- CrSCl in P3m1, at 4 GPa: rev-vdW-DF2+SOC net spin moment 1.00 μ_B/atom
- Sr$_{2}$VGeO$_{6}$ in No. 225, [001], [110] shear strain component = +0.75%: BLYP net spin moment 0.10 μ_B/atom
- RbPtF$_{6}$ in No. 166: r2SCAN meta-GGA (remark: doubtful) E$_{f}$ -1.90 eV per atom
- tantalum(IV) telluride in No. 205: rVV10 E$_{f}$ 0.12 eV per atom